We ran r²SCAN+rVV10 on Cl8 Ga2 Li1 Tl1 (R-3) and found that its electrons per atom (filled shells, Cl 3p) is 5.4 and its band centre from the valence band top (filled shells, Cl 3p) is -1.28 eV.
We ran r²SCAN on Pd1 Sn2 Sr1 Zn1 (P4/nmm) and found that its states at the Fermi level per eV per atom of its element (Sr 4d) is 0.28, its states at the Fermi level per eV per atom of its element (Pd 4d) is 0.25, its states at the Fermi level per eV per atom of its element (Zn 3d) is 0.009, its states at the Fermi level per eV per atom of its element (Sn 5s) is 0.069 and its states at the Fermi level per eV per atom of its element (Sn 5p) is 0.46.
When Cs2 Na2 Se4 Th1 (C2/m) is calculated with r²SCAN+rVV10, the mean electron mass is 0.87 electron masses.
When Ag1 Br6 Pb2 Rb1 (R3) is calculated with r²SCAN+rVV10, the energy of formation is -1.07 eV per atom.